Computed values

According to DFT-HSE06, the (10-10) surface of Sc3RhAl3Si2 [P-62m] (5.7 Å film) has a workfunction of 3.59 eV. According to DFT-r2SCAN, Ti₄CrPd₃ (110) [P4/mmm, no. 123] (d_slab = 10.3 Å) has an electronic density of states near the Fermi level (within about 0.2 eV) of 0.870 states/eV per atom, a spin polarization ratio near the Fermi energy of 8.68 % and a maximum spin magnetic moment on a single atom of 3.159 μB. According to r2SCAN+SOC, selenium incorporated on the sulfur sublattice (next to 2 Nb and 1 W) in a sheet of NbWS₂Te₂ (sublattice concentration 1/12) (remark: doubtful: the cells may differ in a second way, such as a distortion that only some of them made, so their differences needn't come from the stated change) has an electronic density of states near the Fermi level (within about 0.4 eV) of 0.479 states/eV per atom. At the DFT-r2SCAN level, Lu₂S₂Te [Immm, no. 71] shows a mean atomic volume of 28.3 Å^3/atom. According to HSE12s, Ta₅Cu₄Ge₄ (101) [I4/m, no. 87] (d_slab = 6.9 Å) has a workfunction of 4.29 eV. According to DFT-HSE06, KNaTl₂O₂ (010) [Cm, no. 8] (d_slab = 5.3 Å) has a nearest-neighbor distance averaged over all atoms of 2.264 Å, a slab thickness between the outermost nuclei of 4.108 Å and a closest atom–atom distance of 2.165 Å. At the MGGAC level, Pd₃As₂ [Ibam, no. 72] shows an electronic density of states near the Fermi level (within about 0.2 eV) of 0.380 states/eV per atom. According to DFT-PBEsol, RuPtCoAl₃ [P4mm, no. 99] has a length of lattice vector a of 2.987 Å, a c-axis length of 8.683 Å, a density ρ of 9.348 g/cm³, a nearest-neighbor distance averaged over all atoms of 2.524 Å and a mean bond length at the Ru site for 14-fold coordination of 2.722 Å. According to DFT-PBEsol, Au₆AgIn₂ [P4₂/mnm, no. 136] has a mean atomic volume of 17.7 Å^3/atom. At the DFT-HSE06 level, K4NiO4 [C2/m] shows a density ρ of 2.853 g/cm³, a nearest-neighbor distance averaged over all atoms of 2.185 Å, a length of lattice vector a of 8.933 Å, a cell parameter along the b axis of 6.247 Å, a c-axis length of 6.045 Å and an interaxial angle β in the conventional cell of 105.6 degrees. According to r2SCAN+SOC, Ca₂AlGeP [P2₁/m, no. 11] has an enthalpy of formation of -0.90 eV per atom. According to DFT-HSE06, RhGe₄ [P3₁21, no. 152] has an electronic density of states near the Fermi level (within about 0.4 eV) of 0.201 states/eV per atom. According to DFT-r2SCAN, germanium incorporated on the aluminum sublattice (next to 6 Ca and 3 Mg) in CaMgAl [P6̄2m, no. 189] (sublattice concentration 1/9) has a ⟨d_NN⟩ (dopant site, 9-fold coordination) of 3.053 Å and an atomic volume change ΔΩ/Ω_0 of -1.521 %. At the r2SCAN+rVV10 level, a neutral Sb vacancy (site 4 of 6) in InAl5Sb6 [P3m1] (48-atom cell, from the pure elements) shows a formation enthalpy of 3.74 eV. At the r2SCAN+D3(BJ) level, selenium incorporated on the tellurium sublattice in Zr₃Te₂ [I4/mmm, no. 139] (sublattice concentration 1/10) shows a substitution energy E_sub of -0.84 eV. At the HISS level, the (101) surface of Nb4CrSi3 [I4/mcm] (8.8 Å film) (remark: doubtful: it includes the strain energy of another functional's geometry) shows a surface energy γ of 2.64 J/m2. According to DFT-PBEsol, Mg4Cu2Zn [R-3m] has a mean atomic volume of 17.3 Å^3/atom. Measurements on PbS (Fm-3m) find a band gap of 0.4 eV (galena). At the TASK level, galena (PbS) shows a calculated largest energy gap near the Fermi level of 1.433 eV and a calculated E_LUMO − E_HOMO of 1.433 eV. In experiments on undoped CdSiP2 (chalcopyrite, I-42d), the band gap is 2.2 eV (298 K). According to DFT-HSE06, iron incorporated on the cadmium sublattice in CdSiP₂ chalcopyrite (sublattice concentration 1/10) has a calculated largest energy gap near the Fermi level of 1.828 eV, a calculated E_LUMO − E_HOMO of 1.828 eV, a total spin moment m_s of the cell of 4 μB and a maximum spin magnetic moment on a single atom of 3.507 μB. According to DFT-r2SCAN, Ca₂Pt₂Ge (100) [Fdd2, no. 43] (d_slab = 7.3 Å) has a nearest-neighbor distance averaged over all atoms of 2.647 Å, a slab thickness between the outermost nuclei of 6.529 Å and a closest atom–atom distance of 2.398 Å. At the DFT-PBEsol level, In₄GaNAs₄ (100) [I4̄, no. 82] (d_slab = 4.5 Å) shows an E_vac − E_VBM of 4.69 eV. At the DFT-r2SCAN level, neutral antisite palladium on the scandium sublattice in ScCr₂Pd₉ [P4/mmm, no. 123] (cell size N_atoms = 48) (remark: not the ground state; doubtful) shows a total spin moment m_s of the cell of 26.57 μB. At the DFT-r2SCAN level, titanium incorporated on the zirconium sublattice in ZrTa₃Nb₄ [P4/mmm, no. 123] (sublattice concentration 1/4) shows an electronic density of states near the Fermi level (within about 0.4 eV) of 1.435 states/eV per atom. According to mBEEF, the (11-20) surface of KLiHgF6 [P312] (8.1 Å film) (remark: doubtful: the cells may differ in a second way, such as a distortion that only some of them made, so their differences needn't come from the stated change) has an E_vac − E_VBM of 8.19 eV.